DFT results

Task: estimate the r2SCAN+U shifted to the HSE06 gap result for NiP2TeO8 (P21/m).
Answer: refractive index in the long-wavelength limit 1.85, optical dielectric constant 3.44, real part of the complex refractive index at 589 nm 1.89, long-wavelength birefringence 0.112, 589 nm birefringence 0.124 and constringence 37

Task: estimate the r2SCAN shifted to the HSE06 gap result for K3Np2TiS6 (C2/m).
Answer: refractive index in the long-wavelength limit 2.61, optical dielectric constant 6.82, real part of the complex refractive index at 589 nm 1.63, long-wavelength birefringence 0.914, 589 nm birefringence 1.270 and threshold energy for direct absorption of 1 per micrometer 1.38 eV

Task: estimate the r2SCAN shifted to the HSE06 gap result for O3-NaScO2 (R-3m).
Answer: refractive index in the long-wavelength limit 1.84, optical dielectric constant 3.37, real part of the complex refractive index at 589 nm 1.87, long-wavelength birefringence 0.105, 589 nm birefringence 0.113 and constringence 41

Q: What does r2SCAN+rVV10 shifted to the HSE06 gap give for RbBe2Br5 (C2)?
A: The refractive index in the long-wavelength limit is 1.78, the optical dielectric constant is 3.18, the real part of the complex refractive index at 589 nm is 1.81, the long-wavelength birefringence is 0.005, the 589 nm birefringence is 0.005 and the constringence is 40.

Q: What does r2SCAN+rVV10 shifted to the HSE06 gap give for KIBr (C2/m)?
A: The refractive index in the long-wavelength limit is 1.99, the optical dielectric constant is 3.96, the real part of the complex refractive index at 589 nm is 2.17, the long-wavelength birefringence is 0.881, the 589 nm birefringence is 1.226 and the threshold energy for direct absorption of 1 per micrometer is 3.15 eV.

Task: estimate the r2SCAN+rVV10 shifted to the HSE06 gap result for GeSb4S7 (P2_1/m).
Answer: refractive index in the long-wavelength limit 3.35, optical dielectric constant 11.2, real part of the complex refractive index at 589 nm 4.05, long-wavelength birefringence 0.523, 589 nm birefringence 0.999 and threshold energy for direct absorption of 1 per micrometer 1.82 eV

Task: estimate the r2SCAN+rVV10 shifted to the HSE06 gap result for ordered Rb0.5Na0.5SnAs (P3m1).
Answer: refractive index in the long-wavelength limit 3.16, optical dielectric constant 10.0, real part of the complex refractive index at 589 nm 3.94, long-wavelength birefringence 0.300, 589 nm birefringence 1.193 and threshold energy for direct absorption of 1 per micrometer 1.15 eV

As measured, K2Si4O9 (amorphous) has a refractive index of 1.495 (at 589 nm).
Q: What does r2SCAN shifted to the HSE06 gap give for K2Si4O9 (P-1)?
A: The refractive index in the long-wavelength limit is 1.48, the optical dielectric constant is 2.20, the real part of the complex refractive index at 589 nm is 1.49, the long-wavelength birefringence is 0.013, the 589 nm birefringence is 0.014 and the constringence is 79.

Q: What does r2SCAN shifted to the HSE06 gap give for Sm2SnS5 (Pbam)?
A: The refractive index in the long-wavelength limit is 2.91, the optical dielectric constant is 8.46, the real part of the complex refractive index at 589 nm is 3.20, the long-wavelength birefringence is 0.065, the 589 nm birefringence is 0.189 and the threshold energy for direct absorption of 1 per micrometer is 1.08 eV.

Q: What does r2SCAN shifted to the HSE06 gap give for Li2V2O3(PO4)2 (P2_12_12)?
A: The refractive index in the long-wavelength limit is 1.87, the optical dielectric constant is 3.50, the real part of the complex refractive index at 589 nm is 1.95, the long-wavelength birefringence is 0.103, the 589 nm birefringence is 0.161 and the constringence is 13.

Q: What does r2SCAN shifted to the HSE06 gap give for AcAg2BS4 (I222)?
A: The refractive index in the long-wavelength limit is 2.59, the optical dielectric constant is 6.69, the real part of the complex refractive index at 589 nm is 2.77, the long-wavelength birefringence is 0.125, the 589 nm birefringence is 0.162 and the threshold energy for direct absorption of 1 per micrometer is 2.75 eV.

Q: What does r2SCAN shifted to the HSE06 gap give for CoPS (Pbca)?
A: The refractive index in the long-wavelength limit is 3.77, the optical dielectric constant is 14.2, the real part of the complex refractive index at 589 nm is 4.53, the long-wavelength birefringence is 0.048, the 589 nm birefringence is 0.194 and the threshold energy for direct absorption of 1 per micrometer is 2.18 eV.